{"compound": "interstitial C atom at the asymmetrical (3 -4 0)/(2 -11 10) boundary of a Σ75 (52.2°) bicrystal of CsCl-type RuAl", "system": "site ranked 89 of 125 from the most stable by a learned potential, 0.75 solute atoms per nm²", "method": "RPBE", "remark": "not checked against measurements", "impurity segregation energy measured from its most stable position in bulk RuAl (negative if trapped) [eV]": 0.47}